First-principles data

Ga2SiTe in I-42d by optB86b-vdW → volume 26 A^3/atom
Sc3MgAg4 in R-3m by r2SCAN → volume 19 A^3/atom